Computed values

We ran DFT (r2SCAN) on CaBi3Ru4O14 [C2] and found that its magnetization M is 0.03 Bohr magnetons per atom.